Computed values

According to LDA, a neutral vacant lead site in lead disulfide (PbS$_{2}$) in I4/mcm (24-atom host supercell, S-rich regime) (remark: doubtful: it includes the strain energy of another functional's geometry) has a defect formation energy of 0.55 eV.

At the MACE-MPA-0 (machine-learned potential) level, a neutral vacant selenium site (site 1 of 5) in TeSe$_{5}$ in P1 (30-atom host supercell, Te-rich regime) (remark: doubtful: it relaxed to a cell whose proportions differ from the given one's by over 8%) shows a defect formation energy of 0.68 eV.

According to LDA, a neutral vacant gallium site (site 1 of 5) in gallium aluminum phosphide (Ga$_{5}$AlP$_{6}$) in P3m1 (48-atom supercell, referenced to the pure elements) (remark: doubtful: it includes the strain energy of another functional's geometry) has a defect formation energy of 4.32 eV.

At the PBEsol level, a neutral vacant nitrogen site (site 2 of 2) in beta-niobium subnitride (27-atom host supercell, N-rich regime) shows a defect formation energy of 4.35 eV.

According to SevenNet-0 (machine-learned potential), a neutral vacant oxygen site (6-fold site) in barium lead zirconium oxide (BaPbZr$_{2}$O$_{6}$) in Pmm2 (30-atom supercell, referenced to the pure elements) has a defect formation energy of 5.54 eV.

According to r2SCAN, a neutral native hydrogen interstitial in γ-zirconium monohydride in P4$_{2}$/mmc (32-atom host supercell, Zr-rich regime) has a defect formation energy of 0.16 eV.

According to LDA, a neutral vacant germanium site (site 1 of 2) in Ge$_{2}$STe in Cm (36-atom supercell, referenced to the pure elements) has a defect formation energy of 0.76 eV.

At the LDA level, a neutral vacant zinc site (site 2 of 5) in cadmium zinc sulfide (CdZn$_{5}$S$_{6}$) in P3m1 (36-atom supercell, referenced to the pure elements) (remark: doubtful: it includes the strain energy of another functional's geometry) shows a defect formation energy of 4.01 eV.

At the PBE level, neutral interstitial hydrogen in In$_{4}$Te$_{5}$S in Cm (30-atom supercell, referenced to the pure elements) (remark: doubtful: it includes the strain energy of another functional's geometry) shows a defect formation energy of 0.15 eV.

At the LDA level, a neutral vacant nitrogen site (next to 3 Ge and 1 Si) in Ge$_{3}$Si$_{3}$N$_{8}$ in R-3m (28-atom supercell, referenced to the pure elements) (remark: doubtful: it includes the strain energy of another functional's geometry) shows a defect formation energy of 4.09 eV.

At the PBEsol level, a neutral vacant silicon site (site 2 of 2) in HfSnGe$_{2}$Si$_{2}$N$_{8}$ in P1 (28-atom supercell, referenced to the pure elements) shows a defect formation energy of 9.33 eV.

At the optB86b-vdW level, a neutral platinum-on-palladium antisite defect in L10 PdPt (32-atom host supercell, Pt-rich regime) (remark: doubtful: it includes the strain energy of another functional's geometry) shows a defect formation energy of -0.05 eV.

According to PBEsol, a neutral vacant cerium site in thorium cerium oxide (Th$_{2}$CeO$_{6}$) in Immm (36-atom supercell, referenced to the pure elements) has a defect formation energy of 17.07 eV.

At the PBEsol level, a neutral ruthenium-on-tungsten antisite defect in intermetallic WRu in P-6m2 (36-atom host supercell, Ru-rich regime) shows a defect formation energy of -0.44 eV.

According to PET-OMat-S (machine-learned potential), a neutral vacant iridium site in C15 ScIr$_{2}$ in Fd-3m (24-atom host supercell, Ir-rich regime) has a defect formation energy of 1.97 eV.

According to PBEsol, a neutral vacant magnesium site in MgAg$_{2}$SiS$_{4}$ in I-4 (32-atom supercell, referenced to the pure elements) has a defect formation energy of 4.29 eV.

According to r2SCAN, a neutral vacant phosphorus site in barium iridium phosphide (BaIr$_{2}$P$_{2}$) in I4/mmm (25-atom supercell, referenced to the pure elements) (remark: doubtful: it includes the strain energy of another functional's geometry) has a defect formation energy of 1.94 eV.

According to rev-vdW-DF2, a neutral vacant germanium site (next to 3 Te) in SnGe$_{4}$STe$_{4}$ in Cm (30-atom supercell, referenced to the pure elements) (remark: doubtful: it includes the strain energy of another functional's geometry) has a defect formation energy of 0.68 eV.

At the SevenNet-l3i5+D3(BJ) (machine-learned potential) level, a neutral sulfur-on-selenium antisite defect (site 4 of 5) in TiSn$_{2}$SSe$_{5}$ in P3m1 (36-atom supercell, referenced to the pure elements) shows a defect formation energy of -0.35 eV.

At the PBE level, a neutral vacant nitrogen site (site 1 of 2) in lutetium yttrium nitride (Lu$_{2}$YN$_{3}$) in Immm (30-atom supercell, referenced to the pure elements) (remark: doubtful) shows a defect formation energy of 3.24 eV.

According to PBE, a neutral Zn-on-Mg antisite in MgZnO2 in R-3m (under -1.6% of biaxial strain in the (0001) plane ({111} on the underlying cubic axes), 28-atom cell, from the pure elements) has a defect formation energy of 2.91 eV.

At the SCAN level, a neutral Ti vacancy in TiOsP in P31m (27-atom cell, from the pure elements) (remark: doubtful: it includes the strain energy of another functional's geometry) shows a defect formation energy of 1.84 eV.

According to MACE-MPA-0 (machine-learned potential), a neutral vacant sulfur site in LuNaSSe in I4$_{1}$md (32-atom supercell, referenced to the pure elements) has a defect formation energy of 4.34 eV.

At the SCAN level, a neutral vacant copper site in strontium copper phosphide (SrCuP) in P6$_{3}$/mmc (24-atom supercell, referenced to the pure elements) (remark: doubtful: it includes the strain energy of another functional's geometry) shows a defect formation energy of 0.61 eV.